{"compound": "Zr₂Mn₃Ga", "space_group": "P6₃/mmc", "method": "DFT-PBEsol", "net magnetic moment μ [Bohr magnetons per atom]": 0.00}
{"compound": "Sn₃VO₅", "space_group": "Pmmn", "method": "r²SCAN+U+rVV10", "remark": "the magnetic order is undecided", "net magnetic moment μ [Bohr magnetons per atom]": 0.00}
{"compound": "CoPd₅Ge₃", "space_group": "Amm2", "method": "DFT (r2SCAN)", "net magnetic moment μ [Bohr magnetons per atom]": 0.00}
{"compound": "YZnGaO₄", "space_group": "P2₁/c", "method": "DFT (r2SCAN)", "net magnetic moment μ [Bohr magnetons per atom]": 0.00}
{"compound": "Cu₂ScTiS₄", "space_group": "P3m1", "method": "DFT (r2SCAN)", "remark": "the magnetic order is undecided", "net magnetic moment μ [Bohr magnetons per atom]": 0.12}
{"compound": "MoAl₄C₃", "space_group": "P6₃/mmc", "method": "DFT (r2SCAN)", "net magnetic moment μ [Bohr magnetons per atom]": 0.00}
{"compound": "MgCoO2", "space_group": "P3m1", "method": "r²SCAN+U", "net magnetic moment μ [Bohr magnetons per atom]": 0.00}
{"compound": "ordered BaGe₀.₅Si₀.₅P₂", "space_group": "C2", "method": "DFT (r2SCAN)", "net magnetic moment μ [Bohr magnetons per atom]": 0.00}
{"compound": "Nb₂V₄O₉", "space_group": "Cc", "method": "hybrid DFT (HSE06)", "remark": "the magnetic order is undecided", "net magnetic moment μ [Bohr magnetons per atom]": 0.00}
{"compound": "Mn₇Ti₄O₁₈", "space_group": "P3", "method": "r²SCAN+U", "remark": "the magnetic order is undecided", "net magnetic moment μ [Bohr magnetons per atom]": 0.45}
{"compound": "LaCo", "space_group": "I4₁/amd", "method": "DFT (r2SCAN)", "net magnetic moment μ [Bohr magnetons per atom]": 0.00}
{"compound": "Mg3MnO4", "space_group": "R-3m", "method": "hybrid DFT (HSE06)", "net magnetic moment μ [Bohr magnetons per atom]": 0.00}
{"compound": "SmPt₃Al₉", "space_group": "R32", "method": "DFT-PBEsol", "remark": "4f moments left out", "net magnetic moment μ [Bohr magnetons per atom]": 0.00}
{"compound": "In2W2O5", "space_group": "Pbca", "method": "DFT (r2SCAN)", "net magnetic moment μ [Bohr magnetons per atom]": 0.00}
{"compound": "Mo₄Ir₅Ge", "space_group": "P2₁", "method": "DFT (r2SCAN)", "net magnetic moment μ [Bohr magnetons per atom]": 0.00}
{"compound": "SrCa₂BiN₃", "space_group": "C2/m", "method": "DFT (r2SCAN)", "net magnetic moment μ [Bohr magnetons per atom]": 0.01}